Q: What does rVV10 give for C6BrI2N3O6 [C2, #5]?
A: The density is 2.782 g/cm³, the mean distance to the nearest neighbour is 1.427 Å, the lattice constant a is 12.11 Å, the lattice constant b is 9.656 Å, the lattice constant c is 5.580 Å and the β of the conventional cell is 95.74 °.

Q: What does r2SCAN give for LiYbMn2P2 (lithium ytterbium manganese phosphide) [P-3m1, #164] (remark: not the ground state; doubtful)?
A: The density is 7.112 g/cm³, the mean distance to the nearest neighbour is 2.363 Å, the lattice constant a is 3.849 Å, the lattice constant c is 6.404 Å and the mean distance from the Mn site to its 7 nearest neighbours is 2.315 Å.

Task: estimate the rVV10 result for C4H2N2Se4 [P21/c] (at 4.5 GPa).
Answer: density 3.944 g/cm³, mean distance to the nearest neighbour 1.421 Å and mean distance from the Se site to its first shell of neighbours 1.862 Å

Task: estimate the r2SCAN result for BaIn2 [Imma].
Answer: density 6.228 g/cm³, mean distance to the nearest neighbour 3.190 Å, lattice constant a 5.277 Å, lattice constant b 8.610 Å, lattice constant c 8.613 Å and mean distance from the In site to its 4 nearest neighbours 3.060 Å

Task: estimate the r2SCAN result for Zn6S2Se3Te [Pm, #6].
Answer: density 5.040 g/cm³, mean distance to the nearest neighbour 2.402 Å, lattice constant a 6.911 Å, lattice constant b 4.004 Å, lattice constant c 9.774 Å and β of the conventional cell 90.20 °

Task: estimate the r2SCAN+D3(BJ) result for PtTeSe [P-3m1, #164].
Answer: density 9.804 g/cm³, mean distance to the nearest neighbour 2.607 Å, lattice constant a 3.899 Å, lattice constant c 20.67 Å and mean distance from the Pt site to its 6 nearest neighbours 2.611 Å

Q: What does HSE06 give for Pb4SSeTe2 [Imma] (Imma order with 46% unlike pairs)?
A: The density is 7.979 g/cm³, the mean distance to the nearest neighbour is 3.091 Å, the lattice constant a is 8.897 Å, the lattice constant b is 8.892 Å and the lattice constant c is 12.57 Å.

Task: estimate the HSE06 result for MgCd2Hg2Se5 (magnesium cadmium mercury selenide) [R3m, #160].
Answer: density 6.053 g/cm³, mean distance to the nearest neighbour 2.640 Å, lattice constant a 4.334 Å, lattice constant c 52.87 Å and mean distance from the Se site to its 4 nearest neighbours 2.651 Å

Q: What does r2SCAN give for Pd4CuGa [C2/m]?
A: The density is 10.91 g/cm³, the mean distance to the nearest neighbour is 2.571 Å, the lattice constant a is 10.58 Å, the lattice constant b is 2.901 Å, the lattice constant c is 5.761 Å and the β of the conventional cell is 105.8 °.

Q: What does PBEsol give for TiFeSn [P63/mmc]?
A: The density is 8.168 g/cm³, the mean distance to the nearest neighbour is 2.592 Å, the lattice constant a is 4.405 Å, the lattice constant c is 5.381 Å and the mean distance from the Sn site to its 11 nearest neighbours is 2.752 Å.

Q: What does PBEsol give for BaAuRhP2 (barium gold rhodium phosphide) [I-4m2, #119]?
A: The density is 8.098 g/cm³, the mean distance to the nearest neighbour is 2.621 Å and the mean distance from the Au site to its 4 nearest neighbours is 2.428 Å.

Task: estimate the PBEsol result for ZnHfF6 (zinc hafnium fluoride) [P-31c, #163].
Answer: density 5.327 g/cm³, mean distance to the nearest neighbour 2.003 Å, lattice constant a 5.188 Å, lattice constant c 9.571 Å and mean distance from the Hf site to its 6 nearest neighbours 2.000 Å

Task: estimate the r2SCAN result for ZrHfSiP [P-6m2, #187].
Answer: density 7.140 g/cm³, mean distance to the nearest neighbour 2.642 Å, lattice constant a 3.722 Å, lattice constant c 12.75 Å and mean distance from the Si site to its 6 nearest neighbours 2.739 Å

Q: What does PBEsol give for PbGd2NiO5 (lead gadolinium nickel oxide) [Immm, #71]?
A: The density is 9.156 g/cm³, the mean distance to the nearest neighbour is 2.176 Å, the lattice constant a is 3.753 Å, the lattice constant b is 5.728 Å, the lattice constant c is 11.14 Å and the mean distance from the Pb site to its 10 nearest neighbours is 2.879 Å.

Task: estimate the r2SCAN result for NbW2O6 (niobium tungsten oxide) [P4_2/mnm, #136].
Answer: density 9.060 g/cm³, mean distance to the nearest neighbour 1.984 Å, lattice constant a 4.967 Å, lattice constant c 8.271 Å and mean distance from the W site to its 6 nearest neighbours 2.016 Å

Q: What does r2SCAN give for SnPb2SiAs4 [I-42m, #121]?
A: The density is 5.929 g/cm³, the mean distance to the nearest neighbour is 2.556 Å, the lattice constant a is 5.844 Å, the lattice constant c is 14.12 Å and the mean distance from the Pb site to its 4 nearest neighbours is 2.927 Å.